{"formula": "OV⁰ in 3C-SiC with side C+C+C at (+2, +2, −2)% strain", "xc": "ΔSCF r2SCAN with Berry-phase dipoles", "Stark difference dipole along z [D]": -0.417}